Simulation summary

[r²SCAN+rVV10] isolated Ru(ads) on biaxially strained Cu(111) (ε = −1.5%, compressive) (remark: this method missed its lab check on metal adatoms): adsorption energy relative to the free atom (negative = bound) = -3.436 eV